Sr3Ga3Ge2SbO14 [P321]
functional: r²SCAN
lowest optical phonon at the zone centre (negative if imaginary): 49.03 cm⁻¹

Zr2FeRh [Cmmm]
functional: GGA-PBEsol
remark: doubtful: it relaxed to a cell whose proportions differ from the given one's by over 8%
density of states within about 0.4 eV of the Fermi level: 0.730 states/eV per atom
spin polarisation near the Fermi level: 25.13 %
highest zone-centre vibration of the computed cell: 251.7 cm⁻¹
largest spin moment on one atom: 1.037 μB

CrB-type YSi [Cmcm], +3% biaxial strain in the (100) plane
functional: vdW-DF3-opt2
density of states within about 0.2 eV of the Fermi level: 0.602 states/eV per atom
mean Fermi velocity: 3.982 10⁵ m/s
energy relative to the unstrained cell: 20.51 meV/atom
mean in-plane stress, positive in tension: 4.793 GPa

Zn7S3Te4 [Imm2]
functional: HSE
lattice constant a: 4.131 Å
lattice constant b: 29.14 Å
lattice constant c: 5.780 Å
density: 5.081 g/cm³
mean distance to the nearest neighbour: 2.469 Å
shortest distance from S to its first shell of neighbours: 2.352 Å

In2Ga4PAs5 [Pmm2], under uniaxial strain of -3.6% in the [001] direction, other dimensions fixed
functional: LDA
energy relative to the unstrained cell: 10.49 meV/atom
uniaxial stress, positive in tension: -4.034 GPa

Cd2AlBiO6 [R3]
functional: GGA-PBEsol
formation energy: -1.53 eV per atom

MgGa2PbN4 [I-42m]
functional: GGA-PBEsol
elastic Debye temperature: 451.3 K

KLa2TaS4O2 [P-1]
functional: vdW-DF2
remark: doubtful
hole mass (harmonic mean over directions): 2.562 m_e

CrAg8 [I4/mmm]
functional: MN15-L
net magnetic moment: 0.54 μB per atom

RuCuBi2O6 [R3]
functional: r²SCAN
remark: not the ground state
net magnetic moment: 0.30 μB per atom

SiSO [I212121]
functional: r2SCAN+D3(BJ)-ATM
remark: doubtful: the cell and its end members may not have kept one structure
energy of mixing from SiS2 and SiO2 in the I-42d structure: 97.47 meV/atom

SnTiO3 [P21/m]
functional: HSE06+BSE
binding energy of the lowest direct exciton: 0.449 eV
energy of the lowest bright exciton: 2.809 eV
refractive index at 589 nm with excitons: 2.561

Be4Se3O [P-43m]
functional: r²SCAN
formation energy: -1.16 eV per atom

WRu3AlGa [I4/mmm]
functional: LDA
remark: doubtful: it includes the strain energy of another functional's geometry
formation energy: -0.36 eV per atom

Li2BaSe2 [P-3m1], on the lattice of Li2SrSe2
functional: HSE
theoretical band gap: 3.33 eV

hexagonal-diamond Ge, +2.4% equibiaxial strain in (11-20), other strain components zero
functional: rSCAN
energy relative to the unstrained cell: 13.97 meV/atom
mean in-plane stress, positive in tension: 3.878 GPa